According to r2SCAN+rVV10, TlErS₂ (0001) with a palladium (110) overlayer (remark: this method failed a lab check: work of separation) has a work of separation of 1.29 J/m^2.
According to r2SCAN+rVV10, TmIn₃ (111) with a LaMg₂ (111) overlayer has a work of separation of 1.84 J/m^2, a shortest nearest-neighbor distance across the interface of 3.10 angstrom and a contact potential difference Φ(LaMg₂) − Φ(TmIn₃) of -0.979 eV.